First-principles data

Q: What does HSE give for the Tc(Al) defect in α-aluminium oxide (R3̄c) (net spin 1 μB at charge -1 and 0 μB at charge -2)?
A: The mass-weighted displacement ΔQ between the charge states (-1/-2) is 1.52 amu^½ Å and the largest displacement of an atom between the charge states (-1/-2) is 0.10 Å.

Task: estimate the r2SCAN+rVV10 result for a slab model of the antipolar orthorhombic Pbca HfO₂ (001) surface (free-standing, 6 cation layers) (indexed on a 10.0 × 5.2 × 5.0 Å cell, bare, doped with 2 N for O and 1 O vacancy per 52 Å² cell, dopants in the middle layers) (remark: not checked against measurements; the k-mesh can miss a band edge).
Answer: ionisation energy (face with the higher vacuum level) 7.08 eV, ionisation energy (face with the lower vacuum level) 4.77 eV, electron affinity (face with the higher vacuum level) 4.47 eV, electron affinity (face with the lower vacuum level) 2.16 eV and computed band gap (counting any surface states) 2.61 eV

Q: What does RPBE-D3(0) on r2SCAN+rVV10 geometries give for O/1H-WSe₂ (one O atom, pristine free-standing monolayer) (remark: r2SCAN+rVV10 missed the one such barrier measured; a lower site may be missing; a trap on the path costs more to leave; the highest hop lies on one face, not in the crossing; partly strain, at r2SCAN+rVV10's lattice constant)?
A: The barrier to pass through the sheet from where it lands is 1.56 eV.

Q: What does TASK give for C substituting for Si near the SiO₂/4H-SiC interfaces on the (0001) and (000-1) faces, model 3 (1.7 Å into the amorphous SiO2 from interface 1, the Si face, (0001), of 4H-SiC against SiO2, at a site bonded to 4 O) (remark: one site in one model; a metastable level in HSE06; the same calculation in HSE06 missed its lab check)?
A: The transition level above valence band of 4H-SiC (-1/-2) is 1.24 eV.

Task: estimate the rev-vdW-DF2 result for HCl adsorbed on Si-terminated NiSi2(111) precovered with 15.6 Ni per nm² (1.15 nm² cell) (remark: this method missed its lab check on clean surfaces).
Answer: adsorption energy (negative if bound) -0.40 eV

Q: What does r2SCAN+rVV10 on rev-vdW-DF2 geometries give for an ordered monolayer of the carboxylic acid C13H26O2 (R-COOH → RCOO* + ½ H2, R = dodecyl) on bare ZrN(100) (remark: not checked against measurements; a small difference, which magnifies errors)?
A: The reaction energy per added molecule (on going from 3.18 to 3.82 per nm², negative if favourable) is -4.6 eV and the reaction energy per added molecule (on going from 3.82 to 4.77 per nm², negative if favourable) is -4.0 eV.

Q: What does RPBE//rev-vdW-DF2 give for the bond scission CH₃CH(CH₃)OH(a) → CH₃CH(CH₃)O(a) + H(a) on Mo(110) with an ethylbenzene adlayer of 1.7 molecules/nm² (1.75 nm² cell, PhEt: ethylbenzene) (remark: the search may have missed a lower arrangement of the layer; the clean surface's cell may differ in width)?
A: The energy of the transition state less that on the clean surface, both relative to the gas is 0.39 eV.

Task: estimate the LAK ΔSCF on r2SCAN geometries result for a Ga atom (neighbours O at 1.86, 1.87 and 1.89 Å; H at 1.60 Å; nearest metal Zn at 2.92 Å; 1.6 Å from the defect) at an O vacancy holding one H (charge -1; as H on metal; the missing O was bonded to 2 Ga and 2 Zn; nearest metals Ga at 1.8 Å, Zn at 2.2 Å, Ga at 2.4 Å, Zn at 3.3 Å and Ga at 3.6 Å) in a-InGaZnO (In:Ga:Zn = 1:3:2) (remark: not checked against measurements; a learned potential made the glass; metals trap two of the electrons, and in HSE06 such forms are almost never as stable as charge +1; without the cell's charged background, about 0.2 eV higher per unit of positive charge).
Answer: core-level Ga 2p binding-energy shift (relative to its element's mean in the defect-free film) 0.17 eV

Q: What does LAK on r2SCAN geometries give for an O atom (neighbours Ga at 1.83 Å (which has 4 O), Ga at 1.96 Å (4 O), Zn at 1.98 Å (4 O); 2.56 Å from the defect) at an O vacancy holding one H (charge +1; as H on metal; the missing O was bonded to 2 Ga and 1 Zn; nearest metals Zn at 1.6 Å, Ga at 1.7 Å, Ga at 3.1 Å, Ga at 3.1 Å and Ga at 3.3 Å) in a-InGaZnO (In:Ga:Zn = 1:4:1) (remark: such values missed their lab check; a learned potential made the glass)?
A: The quadrupole coupling C_Q of ¹⁷O is 4.77 MHz and the field-gradient asymmetry η is 0.20.

Q: What does PBEsol on r2SCAN geometries give for H on O's site (1.8 Å into the monoclinic HfO2(010) from the electrode's outer plane; nearest its centre are H at 0.0 Å, W at 1.9 Å and Hf at 2.1 Å) in a stack of W(110)/m-HfO₂(010)/W(110) MIM structure with 5.6 added oxygen atoms per nm² (remark: atoms' shifts narrowly missed their lab check; one small model of the interface; includes a wider rearrangement of the stack)?
A: The initial-state O 1s binding-energy shift caused by the defect (one atom 2.7 Å from the defect's centre, the higher in value of 2 sorts there) is -0.62 eV, the initial-state W 4f binding-energy shift caused by the defect (one atom 2.9 Å from the defect's centre) is -0.31 eV, the initial-state O 1s binding-energy shift caused by the defect (one atom 2.9 Å from the defect's centre) is -0.02 eV, the initial-state O 1s binding-energy shift caused by the defect (one atom 3.1 Å from the defect's centre) is -0.19 eV, the initial-state W 4f binding-energy shift caused by the defect (one atom 3.2 Å from the defect's centre) is 0.00 eV and the initial-state W 4f binding-energy shift caused by the defect (one atom 3.3 Å from the defect's centre, the lower in value of 2 sorts there) is -0.07 eV.

Task: estimate the transition-state theory on r2SCAN+rVV10 result for one triplet O2 molecule in amorphous Zr₂Al₂O₇ network (at one cell's bottleneck, centred 1.18 Å from the nearest atom of the undisturbed glass, closest contact O to Al 1.89 Å) (remark: not checked against measurements; a learned potential made the glass; bonds of the glass change; the search can miss sites where the gas takes an electron or reacts; for the intact gas, which may also react with the glass; the gas is partly an ion, which semilocal DFT favours; some of the gas's spin passes to the glass; a lower path may be missing; uncertain by an order of magnitude or more; a real film may be far more permeable).
Answer: log10 of the permeability in mol/(m s Pa) (that cell's, dilute gas, 25 °C) -101.7, log10 of the permeability in mol/(m s Pa) (that cell's, dilute gas, 200 °C) -70.1 and log10 of the permeability in mol/(m s Pa) (that cell's, dilute gas, 400 °C) -54.1

Task: estimate the LDA on r2SCAN+rVV10 geometries result for the TiN/o-Hf₀.₅Zr₀.₅O₂/TiN stack in short circuit ((001)-oriented Pca2_1 film, Ti-terminated (111) electrodes) (8 cation planes thick, ordered alloy, rock-salt TiN strained to fit the film, abrupt single-domain model, polarization counted from cubic fluorite, with 1/2 O removed for each outermost cation at its top interface, polarized away from the top interface) (remark: not checked against measurements; the film became distorted at an interface).
Answer: out-of-plane electric field in the film (negative if it opposes the polarization) -3.3 MV/cm

Q: What does ωB97M-V//r2SCAN+rVV10 give for a neutral As atom on Sb's site in clean AlSb (110) facet (1.61 nm² cell) (remark: r2SCAN+rVV10 missed its lab check)?
A: The segregation energy from the sixth atomic layer to the top atomic layer (negative if favourable) is 0.08 eV, the segregation energy from the sixth atomic layer to the second atomic layer (negative if favourable) is -0.05 eV, the segregation energy from the sixth atomic layer to the third atomic layer (negative if favourable) is 0.05 eV and the segregation energy from the sixth atomic layer to the fourth atomic layer (negative if favourable) is 0.00 eV.

Task: estimate the r²SCAN result for Ga interstitial migration in niobium nitride Nb₄N₃ (I4/mmm).
Answer: Bader charge of Ga (at the transition state) -0.67 e, magnetic moment of Ga (at the transition state) 0 μB, relaxation volume (at the transition state) 18.2 Å³, shortest Ga-Nb distance (at the transition state) 2.24 Å and shortest Ga-N distance (at the transition state) 2.76 Å

Q: What does transition-state theory on r2SCAN+rVV10 give for the etch step (*Ge)2(*GeH)GeBr + HBr(g) → (*Ge)2GeBr2 + *GeH2 (HBr breaking the Ge-Ge dimer bond) on Ge(100)-(2×1), with one H on each dimer atom (1.28 nm² cell) (remark: this method missed its lab check on barriers)?
A: The log10 of the rate of crossing the barrier in s⁻¹ (from the gas at 1 Torr, per free site, 25 °C) is -14.0, the log10 of the rate of crossing the barrier in s⁻¹ (from the gas at 1 Torr, per free site, 250 °C) is -6.7, the log10 of the rate of crossing the barrier in s⁻¹ (from the gas at 1 Torr, per free site, 600 °C) is -2.6, the log10 of the rate constant of crossing the barrier in s⁻¹ (from the adsorbed state, 25 °C) is -8.0 and the log10 of the rate constant of crossing the barrier in s⁻¹ (from the adsorbed state, 250 °C) is 0.8.

Task: estimate the B2GP-PLYP-D3(BJ)//ωB97X-D3(BJ) result for the gas-phase dissociation Pd(OH)(dmap) → Pd(OH) + dmap (dmap: 1-dimethylamino-2-propoxo) (remark: not checked against measurements).
Answer: bond dissociation energy at 0 K 3.36 eV